Task: estimate the PBE result for CdZnTe2 in R3m.
Answer: lowest optical phonon at the zone centre (negative if imaginary) 33.02 cm⁻¹

Q: What does PBE0@PBE give for ordered Ge0.75Si0.25O2 in Cmmm ((100) plane strained biaxially by +1.5%, remaining dimensions unchanged)?
A: The calculated band gap is 4.01 eV.

Q: What does PBE+D3(BJ) give for WReS3Se in P3m1?
A: The magnetic moment is 0.04 μB per atom.

Q: What does PBEsol give for AuTe2I in Pmma ((001) plane strained biaxially by -3%, remaining dimensions unchanged) (remark: doubtful)?
A: The density of states within about 0.2 eV of the Fermi level is 0.122 states/eV per atom.